Simulation summary

r2SCAN+rVV10 gives the etch step (*Ge)(*Si)(*SiH)GeF + HF(g) → (*Ge)(*SiH)GeF2 + *SiH (HF breaking the Ge-Si back bond) on Si0.5Ge0.5(100)-(2×1), with one H on each dimer atom (at the Ge that starts bonded to F at 1.77, Si at 2.40, Si at 2.46 and Ge at 2.44 Å, whose 2.40 Å bond breaks, 1.22 nm² cell) (remark: one random arrangement of the alloy) a Ge-F distance at the transition state (a bond that the reaction forms) of 2.02 Å, a Si-H distance at the transition state (a bond that the reaction forms) of 1.85 Å, a fluorine–hydrogen separation in the transition state for the bond that breaks of 1.13 Å, a germanium–silicon separation in the transition state for the bond that breaks of 2.94 Å and a transition-state imaginary frequency ν‡ (lower limit) of 711 1/cm.